compound; method; remark; mixing energy relative to Pd and Pt in the Fm-3m structure [meV atom⁻¹]
L10 PdPt; DFT (PBE); doubtful: it includes the strain energy of another functional's geometry; -25.30